MnFeGa12 in Amm2, neutral vacancy on the Ga sublattice (next to 1 Fe, 9 Ga and 1 Mn), 28-atom host supercell, chemical potentials taken from the elemental phases by PBEsol (remark: doubtful: a label or description may not fit the structure that was computed) -> formation enthalpy -0.15 eV
Ni6Ag2Co3CuSn4 in Cm by PBEsol -> average distance d_avg from Cu to the 12 nearest atoms 2.661 Å, average distance d_avg from Co to the 12 nearest atoms 2.662 Å
SnPt2S4Se2 in P3m1 by TASK -> theoretical largest energy gap near the Fermi level 1.190 eV, theoretical ε(lowest unoccupied) − ε(highest occupied) 1.190 eV
GaVO4 in Cmcm, (110) surface, 4.6 Å film by r2SCAN -> valence band maximum below the vacuum level 8.69 eV